We ran PET-MAD-S 1.6 (machine-learned potential) on the (001) surface plane of TiGeSi (C2/c) (4.3 Å thick layer) and found that its surface energy γ is 1.7 J m⁻².